[HSE06 with spin–orbit coupling] tetragonal Al₂BiSb (I4̄2d, tetragonal), holes in the valence band: peak relaxation-time-normalized power factor at 300 K = 4.7 ×10¹⁰ W/(m K² s), peak relaxation-time-normalized power factor at 600 K = 13 ×10¹⁰ W/(m K² s), peak relaxation-time-normalized power factor at 900 K = 25 ×10¹⁰ W/(m K² s)
[r²SCAN] trigonal PdTiTeO₆ (P3̄1c, trigonal), at 300 K: lattice thermal conductivity along the a axis within a single 100 nm grain = 5.9 W/(m K), κ_L along b in a single 100 nm grain = 5.9 W/(m K), lattice thermal conductivity κ_L of an individual 100 nm crystallite along the c axis = 4.7 W/(m K)